Q: What does r²SCAN give for a single C atom inserted into amorphous Ti42C17N41 (in one cell, at the highest saddle of the easiest endless path, with nearby atoms N 2.03, Ti 2.05, Ti 2.08, Ti 2.10, Ti 2.21, N 2.27, Ti 2.30 Å away) (remark: a learned potential made the glass)?
A: The imaginary vibrational frequency of C in the fixed host (lowest of three modes) is 177 cm⁻¹, the vibrational frequency of C in the fixed host (middle of three modes) is 547 cm⁻¹ and the vibrational frequency of C in the fixed host (highest of three modes) is 651 cm⁻¹.